Crystal	Space group	Method	Orbital-resolved DOS at EF for Eu 5d (eV⁻¹ per Eu atom)	Orbital-resolved DOS at EF for Eu 4f (eV⁻¹ per Eu atom)	Orbital-resolved DOS at EF for Pd 4d (eV⁻¹ per Pd atom)
EuPd intermetallic	Cmcm	r2SCAN meta-GGA	0.10	1.52	0.057